compound & case & functional & remark & ground-state q$_{Bader}$(O) [e] & O Bader charge variation ΔQ with respect to the perfect lattice [e] \\
\hline
α-aluminum oxide & C at an interstitial site, charge +2, atom: O with 1 C at 1.51 Å and 3 Al at 1.96 to 2.05 Å, 1.5 Å from the defect & r2SCAN meta-GGA & metastable, as the same atoms form a lower defect & -1.43 & 0.24 \\